{"formula": "Ba₄PtHgI₂", "sg": "P2/m, no. 10", "xc": "hybrid DFT (HSE06)", "computed VBM–CBM gap [eV]": 0.0}
{"formula": "FePO₄·H₂O", "sg": "C2/c, no. 15", "xc": "hybrid DFT (HSE06)", "computed VBM–CBM gap [eV]": 3.4}